DFT results

Crystal; Space group; System; Functional; Remark; Result
ordered Hf0.5Zr0.5O2; Pc; Al_{Zr}–Ga_{Hf} pair, ferroelectric orthorhombic phase with alternating (001) planes of Hf and Zr, q = -2; r²SCAN; such values missed their lab check; "initial-state O 1s binding-energy shift from the perfect crystal (one atom 2.9 Å from the defect's centre, the higher in value of 2 sorts there) -0.45 eV; initial-state O 1s binding-energy shift from the perfect crystal (one atom 3.0 Å from the defect's centre) -0.18 eV; initial-state O 1s binding-energy shift from the perfect crystal (one atom 3.1 Å from the defect's centre) -0.20 eV; initial-state O 1s binding-energy shift from the perfect crystal (one atom 3.2 Å from the defect's centre) -0.53 eV; initial-state O 1s binding-energy shift from the perfect crystal (one atom 3.6 Å from the defect's centre) -0.32 eV; initial-state O 1s binding-energy shift from the perfect crystal (one atom 4.2 Å from the defect's centre) -0.67 eV"
monoclinic HfO2; P2_1/c; Te_{O} defect, q = +2, 3-fold coordinated O site, host O–Hf bond lengths 2.04–2.14 Å; r²SCAN; such values missed their lab check; "initial-state O 1s binding-energy shift from the perfect crystal (one atom 3.1 Å from the defect's centre) 0.33 eV; initial-state O 1s binding-energy shift from the perfect crystal (one atom 3.3 Å from the defect's centre) 0.18 eV; initial-state O 1s binding-energy shift from the perfect crystal (one atom 3.4 Å from the defect's centre, the lower in value of 2 sorts there) 0.47 eV; initial-state O 1s binding-energy shift from the perfect crystal (one atom 3.4 Å from the defect's centre, the higher in value of 2 sorts there) 0.69 eV; initial-state O 1s binding-energy shift from the perfect crystal (one atom 3.5 Å from the defect's centre) 0.32 eV; initial-state O 1s binding-energy shift from the perfect crystal (one atom 3.7 Å from the defect's centre) 0.63 eV"
m-ZrO2; -; Cl_{O}–Y_{Zr} pair, q = 0, 3-fold coordinated O site, host O–Zr bond lengths 2.05–2.16 Å; r²SCAN; such values missed their lab check; "initial-state O 1s binding-energy shift from the perfect crystal (mean over 2 atoms 2.2 Å from the defect's centre) -0.19 eV; initial-state O 1s binding-energy shift from the perfect crystal (one atom 2.3 Å from the defect's centre) -0.15 eV; initial-state O 1s binding-energy shift from the perfect crystal (one atom 2.6 Å from the defect's centre) -0.30 eV; initial-state O 1s binding-energy shift from the perfect crystal (one atom 3.0 Å from the defect's centre) -0.09 eV; initial-state O 1s binding-energy shift from the perfect crystal (one atom 3.3 Å from the defect's centre) -0.16 eV; initial-state O 1s binding-energy shift from the perfect crystal (one atom 3.4 Å from the defect's centre) -0.24 eV"